Calculated properties

1. Si4Ge2CSn (Pm): PET-MAD-S 1.6 (machine-learned potential) (remark: doubtful: the cell and its end members may not have kept one structure) mixing enthalpy with respect to Pm Si4Ge3Sn and Pm Si4C3Sn 38.89 meV/atom